Computed values

| Crystal | Space group | System | Method | Remark | Result |
|---|---|---|---|---|---|
| substitutional Te on the S site in freestanding 1T-HfS$_2$ monolayer | - | - | rev-vdW-DF2 | not checked against measurements | formation energy when neutral (from solid Te and α-S) 1.29 eV |
| h-BN | - | B monovacancy, at the measured lattice, charge -2, spin 1/2, about Cs symmetry, nucleus: B with 3 N at 1.44 to 1.46 Å, 3.8 Å from the atom with the most spin, mean of 2 alike | r2SCAN on HSE06 geometries | - | quadrupole coupling eQVzz/h of ¹¹B 3.70 MHz; net spin on the atom (in its Voronoi cell) 0.004 electrons |
| an N vacancy near the interface of Si3N4 on the polar faces of Al0.25Ga0.75N | - | 3.4 Å into the amorphous Si3N4 from interface 1, the metal face, (0001), of Al0.25Ga0.75N against Si3N4, at a site bonded to 3 Si | TASK | one site in one model; shallow levels aren't counted; includes a wider rearrangement of the stack | stable charge with the Fermi level at the VBM of Al0.25Ga0.75N 1 e; stable charge with the Fermi level at the CBM of Al0.25Ga0.75N -1 e |
| TaN | P-6m2 | structure type WC, tensile axis ∥ [10-10], other σ$_{ij}$ = 0 | r2SCAN | - | volume change (at 15% tensile strain) 10.6 %; volume change (at 17.5% tensile strain) 12.7 %; volume change (at 20% tensile strain) 15.2 %; volume change (at 22.5% tensile strain) 17.6 % |
| ZnInGaO$_4$ | R3m | Pt substitutional on Zn, ordered approximant, q = +2 defect with 2 unpaired e⁻, 1E20 defects/cc, free-carrier scattering not included | PBEsol (partly with r2SCAN force constants) + T-matrix and Boltzmann transport | the same calculation in r2SCAN missed its lab check on dopants that give free carriers; leaves out scattering by the defect's spin or reorientation; the real, disordered material conducts heat much less well | mean phonon-defect scattering rate from the mass change alone (0.5 THz) 0.024 ns⁻¹; mean phonon-defect scattering rate from the mass change alone (1 THz) 0.52 ns⁻¹; mean phonon-defect scattering rate from the mass change alone (1.5 THz) 5.0 ns⁻¹; mean phonon-defect scattering rate from the mass change alone (2 THz) 84 ns⁻¹; mean phonon-defect scattering rate from the mass change alone (3 THz) 54 ns⁻¹; mean phonon-defect scattering rate from the mass change alone (4 THz) 35 ns⁻¹ |
| zincite (ZnO) | - | S substitutional on O paired with a Sn substitutional on Zn, net charge +2 e | r2SCAN | - | Bader charge of Zn (one atom 6.2 Å from the defect's centre) 1.24 e |
| ruthenium adatom layer on the aluminum-terminated RuAl(100) surface | - | A = 1.07 nm² | RPBE//rev-vdW-DF2 | not checked against measurements | mean formation energy per adsorbate (0.9 per nm², against Ru(s)) 1.11 eV |
| WO$_2$I(ads) → WOI(ads) + O(ads) on the W(110) surface | - | - | rev-vdW-DF2 | the saddle has no imaginary mode on a rigid slab | W-O distance in the transition state (breaking bond) 2.19 Å; net Bader charge on the adsorbate in the transition state -1.63 e; zero-point correction to the forward barrier -0.01 eV |